DFT-r2SCAN gives O at the Σ5 (001) twist grain boundary in fcc Rh (one segregated atom for every 0.72 nm² of boundary) (remark: not checked against measurements) a free-surface segregation energy from an interstitial site in bulk Rh (negative if bound), solute left where the cleavage finds it of -2.87 eV.